First-principles data

When a carbon dangling bond (three silicon neighbors) with added fluorine near the interface between SiO2 and the (11-20) face of 4H-SiC (d = 0.9 Å into 4H-SiC from interface 1) is calculated with HSE06 hybrid DFT (remark: one site in one model; the site was built around H, so may be tight; a lower structure may be missing; not checked against measurements), the binding energy (positive if bound) relative to interstitial F 5.7 Å into the 4H-SiC (Fermi level at the VBM of 4H-SiC) is 3.70 eV, the binding energy (positive if bound) relative to interstitial F 5.7 Å into the 4H-SiC (Fermi level at mid-gap of 4H-SiC) is 4.03 eV and the binding energy (positive if bound) relative to interstitial F 5.7 Å into the 4H-SiC (Fermi level at the CBM of 4H-SiC) is 1.21 eV.